Calculated properties

According to LAK on r2SCAN geometries, an O atom (bonded to 2 In and 1 Ga; to 2 In, 1 Ga and 1 Zn without the defect; 3.99 Å from the defect) at interstitial H (charge -1; as a hydroxyl; nearest metals Ga at 2.4 Å, In at 2.5 Å, Zn at 2.7 Å, In at 2.9 Å and In at 3.0 Å) in amorphous InGaZnO4 of low density (4.75 g/cm³) (remark: such values missed their lab check; a learned potential made the glass; metals trap two of the electrons, and in HSE06 such forms are almost never as stable as charge +1) has a ¹⁷O C_Q of 2.30 MHz.